According to DFT (r2SCAN), Sr₂Pd₃AgIn₄ (space group P4̄m2) has a ρλ product along the least favorable axis of 24.1 ×10⁻¹⁶ Ω m².
At the DFT (r2SCAN) level, Ga₂Al₂Sn (space group P4/mbm) shows a ρλ product along the least favorable axis of 9.82 ×10⁻¹⁶ Ω m².
At the DFT (r2SCAN) level, Sc3Pd5In (space group P63/mcm) shows a ρλ product along the least favorable axis of 19.0 ×10⁻¹⁶ Ω m².
At the DFT (r2SCAN) level, Ti₅Mo₄In (space group P4/mmm) shows a ρλ product along the least favorable axis of 26.8 ×10⁻¹⁶ Ω m².